Simulation summary

## CoK2O2 in P21/c
r²SCAN+U results
stiffness matrix element C46: 3.5 GPa